1. tetragonal TaFe$_{2}$Ni$_{9}$ (P4/mmm): DFT (r2SCAN) plasma frequency 2.60 eV, root-mean-square Fermi velocity 2.43 ×10⁵ m/s, figure of merit ρ$_{0λ}$ 23.0 ×10⁻¹⁶ Ω m², smallest principal plasma frequency 1.40 eV, largest principal plasma frequency 3.02 eV, product of bulk resistivity and mean free path (ρ$_{0λ}$) along the optimal axis 16.1 ×10⁻¹⁶ Ω m²
2. orthorhombic YScPt$_{2}$Ga$_{4}$ (Amm2): DFT (r2SCAN) plasma frequency 4.23 eV, root-mean-square Fermi velocity 5.84 ×10⁵ m/s, figure of merit ρ$_{0λ}$ 17.0 ×10⁻¹⁶ Ω m², smallest principal plasma frequency 3.57 eV, largest principal plasma frequency 4.97 eV, product of bulk resistivity and mean free path (ρ$_{0λ}$) along the optimal axis 12.2 ×10⁻¹⁶ Ω m²
3. hexagonal TmMgIn (P-62m): DFT (r2SCAN) plasma frequency 2.09 eV, root-mean-square Fermi velocity 5.68 ×10⁵ m/s, figure of merit ρ$_{0λ}$ 65.5 ×10⁻¹⁶ Ω m², smallest principal plasma frequency 1.76 eV, largest principal plasma frequency 2.63 eV, product of bulk resistivity and mean free path (ρ$_{0λ}$) along the optimal axis 43.2 ×10⁻¹⁶ Ω m²
4. monoclinic Ca$_{3}$Ag(CO$_{3}$)$_{4}$ (C2): DFT (r2SCAN) plasma frequency 0.51 eV, root-mean-square Fermi velocity 0.91 ×10⁵ m/s, figure of merit ρ$_{0λ}$ 190 ×10⁻¹⁶ Ω m², smallest principal plasma frequency 0.40 eV, largest principal plasma frequency 0.59 eV, product of bulk resistivity and mean free path (ρ$_{0λ}$) along the optimal axis 145 ×10⁻¹⁶ Ω m²
5. tetragonal La$_{2}$Ir$_{3}$AuSn$_{4}$ (P-4m2): DFT (r2SCAN) plasma frequency 3.91 eV, root-mean-square Fermi velocity 4.89 ×10⁵ m/s, figure of merit ρ$_{0λ}$ 16.5 ×10⁻¹⁶ Ω m², smallest principal plasma frequency 1.96 eV, largest principal plasma frequency 4.58 eV, product of bulk resistivity and mean free path (ρ$_{0λ}$) along the optimal axis 12.0 ×10⁻¹⁶ Ω m²
6. rhombohedral Hf$_{2}$ZrTaCo$_{8}$ (R3m): DFT (r2SCAN) plasma frequency 2.57 eV, root-mean-square Fermi velocity 2.30 ×10⁵ m/s, figure of merit ρ$_{0λ}$ 18.5 ×10⁻¹⁶ Ω m², smallest principal plasma frequency 2.21 eV, largest principal plasma frequency 2.73 eV, product of bulk resistivity and mean free path (ρ$_{0λ}$) along the optimal axis 16.3 ×10⁻¹⁶ Ω m²
7. tetragonal Y$_{2}$Pt$_{3}$AuAl$_{4}$ (P-4m2): DFT (r2SCAN) plasma frequency 4.96 eV, root-mean-square Fermi velocity 5.60 ×10⁵ m/s, figure of merit ρ$_{0λ}$ 12.0 ×10⁻¹⁶ Ω m², smallest principal plasma frequency 3.27 eV, largest principal plasma frequency 5.62 eV, product of bulk resistivity and mean free path (ρ$_{0λ}$) along the optimal axis 9.46 ×10⁻¹⁶ Ω m²
8. tetragonal Mn$_{3}$Ni$_{12}$Ag (P4/mmm): DFT (r2SCAN) plasma frequency 5.18 eV, root-mean-square Fermi velocity 4.29 ×10⁵ m/s, figure of merit ρ$_{0λ}$ 10.2 ×10⁻¹⁶ Ω m², smallest principal plasma frequency 4.75 eV, largest principal plasma frequency 5.39 eV, product of bulk resistivity and mean free path (ρ$_{0λ}$) along the optimal axis 8.91 ×10⁻¹⁶ Ω m²
9. VMnNi6 (P4/mmm): DFT (r2SCAN) plasma frequency 3.00 eV, root-mean-square Fermi velocity 2.52 ×10⁵ m/s, figure of merit ρ$_{0λ}$ 17.5 ×10⁻¹⁶ Ω m², smallest principal plasma frequency 2.37 eV, largest principal plasma frequency 3.27 eV, product of bulk resistivity and mean free path (ρ$_{0λ}$) along the optimal axis 15.4 ×10⁻¹⁶ Ω m²
10. Ti2Nb (Pmmn): DFT (r2SCAN) plasma frequency 2.76 eV, root-mean-square Fermi velocity 2.45 ×10⁵ m/s, figure of merit ρ$_{0λ}$ 17.5 ×10⁻¹⁶ Ω m², smallest principal plasma frequency 2.61 eV, largest principal plasma frequency 2.89 eV, product of bulk resistivity and mean free path (ρ$_{0λ}$) along the optimal axis 16.3 ×10⁻¹⁶ Ω m²
11. orthorhombic BaMgPt (Pnma): DFT (r2SCAN) plasma frequency 3.18 eV, root-mean-square Fermi velocity 5.69 ×10⁵ m/s, figure of merit ρ$_{0λ}$ 29.2 ×10⁻¹⁶ Ω m², smallest principal plasma frequency 2.93 eV, largest principal plasma frequency 3.59 eV, product of bulk resistivity and mean free path (ρ$_{0λ}$) along the optimal axis 23.4 ×10⁻¹⁶ Ω m²
12. tetragonal Sc$_{5}$PdAl$_{4}$ (P4/mmm): DFT (r2SCAN) plasma frequency 3.24 eV, root-mean-square Fermi velocity 4.41 ×10⁵ m/s, figure of merit ρ$_{0λ}$ 21.7 ×10⁻¹⁶ Ω m², smallest principal plasma frequency 2.36 eV, largest principal plasma frequency 3.60 eV, product of bulk resistivity and mean free path (ρ$_{0λ}$) along the optimal axis 17.8 ×10⁻¹⁶ Ω m²
13. tetragonal YFe$_{2}$Co$_{2}$ (I4/mmm): DFT (r2SCAN) plasma frequency 4.27 eV, root-mean-square Fermi velocity 4.30 ×10⁵ m/s, figure of merit ρ$_{0λ}$ 13.7 ×10⁻¹⁶ Ω m², smallest principal plasma frequency 4.16 eV, largest principal plasma frequency 4.48 eV, product of bulk resistivity and mean free path (ρ$_{0λ}$) along the optimal axis 12.6 ×10⁻¹⁶ Ω m²
14. cubic CaAu$_{2}$Bi (Fm-3m): DFT (r2SCAN) plasma frequency 6.41 eV, root-mean-square Fermi velocity 8.36 ×10⁵ m/s, figure of merit ρ$_{0λ}$ 10.9 ×10⁻¹⁶ Ω m²
15. monoclinic ZnIn$_{8}$Sn$_{2}$ (C2/m): DFT (r2SCAN) plasma frequency 7.77 eV, root-mean-square Fermi velocity 12.1 ×10⁵ m/s, figure of merit ρ$_{0λ}$ 10.3 ×10⁻¹⁶ Ω m², smallest principal plasma frequency 7.34 eV, largest principal plasma frequency 8.07 eV, product of bulk resistivity and mean free path (ρ$_{0λ}$) along the optimal axis 9.70 ×10⁻¹⁶ Ω m²
16. tetragonal La$_{2}$MnNi$_{9}$ (P4/mmm): DFT (r2SCAN) plasma frequency 3.21 eV, root-mean-square Fermi velocity 2.90 ×10⁵ m/s, figure of merit ρ$_{0λ}$ 16.6 ×10⁻¹⁶ Ω m², smallest principal plasma frequency 2.36 eV, largest principal plasma frequency 3.56 eV, product of bulk resistivity and mean free path (ρ$_{0λ}$) along the optimal axis 13.5 ×10⁻¹⁶ Ω m²